DFT results

Calculations on ScTiN [Pnma] with PET-OMat-S (machine-learned potential) yield a formation energy of -1.26 eV atom⁻¹.
Calculations on MgSnGeO3 [Cm] with SevenNet-l3i5 (machine-learned potential) (remark: doubtful: it relaxed to a cell whose proportions differ from the given one's by over 8%) yield a formation energy of -1.56 eV atom⁻¹.
With PBEsol, we obtain for a KLiHgF6(11-20) slab [P312] (8.1 Å thick film) (remark: doubtful: the gap is so narrow that the bands may be crossed or inverted) a computed Eg of 0.11 eV.
Calculations on a neutral Te-on-Hf antisite in Hf2NbTe2 [I4/mmm] (25-atom cell) with r2SCAN+D3(BJ) yield an electronic density of states near the Fermi level (within about 0.4 eV) of 0.471 states/eV per atom.
With LDA, we obtain for a Zn-on-In substitution (ZnIn) (next to 2 As and 2 P) in In3Ga3PAs5 [Pm] (on 1 of 6 sublattice sites) (remark: doubtful: it includes the strain energy of another functional's geometry) a ΔE_sub of 0.43 eV.
Calculations on a CoNi5(11-20) slab [P-6m2] (4.9 Å thick film) with HSE06 (remark: doubtful: the run may have ended in a false, metastable or unconverged electronic or spin state) yield a total magnetic moment per atom of 1.10 Bohr magnetons per atom.
With LDA, we obtain for CaMg5Cu2 [Immm] an average volume per atom of 20.2 Å³ per atom.
Calculations on CuAgAl2STe3 [P1] with r2SCAN yield a formation energy of -0.53 eV atom⁻¹.
With MACE-MPA-0+D3(BJ) (machine-learned potential), we obtain for the neutral Na self-interstitial (Na_i) in Na2Ga2GeS6 [Fdd2] (44-atom simulation cell, with respect to the elemental phases) an E_f of -1.32 eV.
Calculations on a Bi-on-Sn substitution (BiSn) (site 1 of 2) in PbSn3Te4 [Cmmm] (on 1 of 12 sublattice sites) with HSE06 (remark: doubtful: it includes the strain energy of another functional's geometry) yield a ΔE_sub of 0.81 eV.
With HISS, we obtain for a Pt2Ag(10-11) slab [P-3m1] (13.6 Å thick film) a computed Eg of 0.00 eV.
Calculations on a Sr2IrNiO6(100) slab [I4/m] (8.2 Å thick film) with MACE-MPA-0 (machine-learned potential) yield a surface energy γ of 1.10 J m-2.